DFT results

r2SCAN run on As substituting for Si at the C54-TiSi2(010)/Si(001) interface, 1.35×10¹⁴/cm² (remark: the contact is strongly strained; an idealized interface; this method failed its lab check) finished: site energy w.r.t. the main interface site (substitutional, bulk-like Si) = 0.93 eV, substitutional impurity energy in the seventh atomic plane of silicon, referenced to the principal interface site = 0.83 eV, solute energy relative to the main interface site (Si site, third atomic layer on the Si side) = 0.18 eV, ΔE vs. main interface site (Si site, atomic layer 1 of Si) = 0.14 eV, layer-resolved impurity site energy, silicon site, atomic layer 2 of TiSi2 (C54 phase), vs. main interface site = 0.00 eV, substitutional site energy on the silicon sublattice, third atomic layer of C54-phase TiSi2, with the main interface site as zero = 0.18 eV
r2SCAN run on Ge/Si(001) heterostructure with an interfacial Ge or Si atom replaced by S, 1.69×10¹⁴/cm² finished: site energy w.r.t. the main interface site (substitutional, bulk-like Si) = -0.01 eV, E(Si site, 6th atomic layer of Si) − E(main interface site) = -0.01 eV, solute energy relative to the main interface site (Si site, third atomic layer on the Si side) = 0.00 eV, substitutional impurity energy in the second atomic plane of silicon, referenced to the principal interface site = 0.09 eV, substitutional impurity energy in the second atomic plane of germanium, referenced to the principal interface site = 0.08 eV, site energy w.r.t. the main interface site (substitutional, bulk-like Ge) = 0.09 eV
r2SCAN run on O as an interstitial at the interface of C49-TiSi2(010) on Si(001), 1.69×10¹⁴ per cm² (remark: another sort of site lies lower; the contact is strongly strained; an idealized interface; this method failed its lab check) finished: energy of an interstitial in Si away from the interface, relative to the main interface site = 0.92 eV, energy change on moving from the main interface site to an interstitial site in the interface = 0.00 eV, E(X_Si, first atomic layer of C49-TiSi2) − E(X, main interface site) = 0.06 eV, substitutional impurity energy on the Si site in bulk C49-TiSi2, relative to the main interface site = 2.35 eV, interstitial impurity energy in bulk C49-TiSi2 relative to the main interface site = 3.28 eV
r2SCAN run on N_C substitutional defect at the Ti3SiC2(0001)//4H-SiC(0001) interface, 3.05×10¹⁴/cm² (remark: an idealized interface; this method failed its lab check on Si and Ge) finished: substitutional site energy on the C site in the interior of 4H-SiC, relative to the main interface site = 2.07 eV, ΔE(X_C, layer 6 of 4H-SiC), referenced to the main interface site = 1.88 eV, layer-resolved impurity energy, C-substitutional, atomic layer 4 of 4H-SiC, with the main interface site set to zero = 1.63 eV, substitutional impurity energy on the C site in the second atomic layer of 4H-SiC, relative to the main interface site = 1.20 eV, solute energy relative to the main interface site (substituted for C, second atomic layer on the Ti3SiC2 side) = 0.00 eV, substitutional impurity energy on the carbon site in the bulk region of Ti3SiC2, referenced to the principal interface site = 0.06 eV